Calculations on BaGe7As10P2 in P-1 with r2SCAN yield a mass per unit volume of 5.024 g/cc, an avg. NN distance r_NN of 2.448 Å, a lattice parameter a of 8.219 Å, a cell length b of 8.259 Å, a lattice parameter c of 8.273 Å and an average distance between P and its 3 nearest neighbours of 2.403 Å.
Calculations on CuNi3O4 in Fmmm with r2SCAN yield a mass per unit volume of 6.350 g/cc, an avg. NN distance r_NN of 1.872 Å, a lattice parameter a of 5.546 Å, a cell length b of 5.729 Å, a lattice parameter c of 9.995 Å and an average distance between Cu and its 4 nearest neighbours of 1.938 Å.
Calculations on SrCa3Ge2O8 in Amm2 with HSE06 yield a mass per unit volume of 4.753 g/cc, an avg. NN distance r_NN of 2.007 Å, a lattice parameter a of 5.319 Å, a cell length b of 5.318 Å, a lattice parameter c of 11.89 Å and an average distance between Ca and its 9 nearest neighbours of 2.570 Å.
Calculations on ordered RhMo0.5W0.5O5 in Pmm2 with r2SCAN yield a mass per unit volume of 6.758 g/cc, an avg. NN distance r_NN of 1.897 Å, a lattice parameter a of 3.755 Å, a cell length b of 6.855 Å, a lattice parameter c of 6.161 Å and an average distance between Mo and its 5 nearest neighbours of 1.908 Å.